{"compound": "bare alpha-Al2O3 (0001)", "system": "intact adsorbed SiCl4, 0.73 nm⁻² coverage", "method": "r2SCAN on r2SCAN+rVV10 geometries", "remark": "at best metastable, as a reacted form is lower", "ΔVL on adsorption with respect to the adsorbate-free substrate [eV]": -0.37}
{"compound": "Te_S defect in a free-standing 2H-WS2 monolayer", "method": "r2SCAN+rVV10", "remark": "a lower bound, as the guest's own compounds aren't counted; not checked against measurements", "E^f[D^0] at the W-rich limit, with solid Te as the Te reservoir [eV]": 0.10, "E^f[D^0] at the S-rich limit, with solid Te as the Te reservoir [eV]": 1.37}
{"compound": "reaction of SiF3-NHSiH3 (SiN cluster model) with liquid water to break the Si-N bond", "system": "3 additional explicit water molecules, pure water, associative mechanism", "method": "ωB97M-V/SMD//B3LYP-D4", "remark": "this method missed its lab check", "complexation free energy at 25 °C (reactant complex minus separated reactants) [kJ mol⁻¹]": 18.0, "Gibbs energy of activation Δ‡G for TS1 measured from the isolated reactants (formation of the Si-O bond, 25 °C) [kJ mol⁻¹]": 25.3, "G(first intermediate, adduct) − G(separated reactants) at 25 °C [kJ mol⁻¹]": 3.7, "second-intermediate free energy referenced to the free reactants (adduct, 25 °C) [kJ mol⁻¹]": 12.7, "Gibbs free energy change at 25 °C from the isolated reactants to the third transition state (transfer of hydrogen) [kJ mol⁻¹]": 13.7, "Gibbs energy of the third reaction intermediate (adduct) minus the summed Gibbs energies of the individual reactants at 25 °C [kJ mol⁻¹]": -17.9}
{"compound": "elementary step *Zn(C2H5)2 + *MoF6 → *Zn(C2H5)2F + *MoF5 on the Mo(110) surface", "method": "harmonic transition-state theory on optB88-vdW//rev-vdW-DF2", "remark": "the same calculation in rev-vdW-DF2 missed its lab check on barriers; an adsorbed state has a lower form, perhaps behind a barrier; the path may rise further; only an estimate, as no saddle converged; further bonds break past the saddle", "log10(k_f/s⁻¹) at 200 °C, per site at unit coverages": 11.5, "log10(k_f/s⁻¹) at 300 °C, per site at unit coverages": 11.7, "log10(k_f/s⁻¹) at 400 °C, per site at unit coverages": 11.8}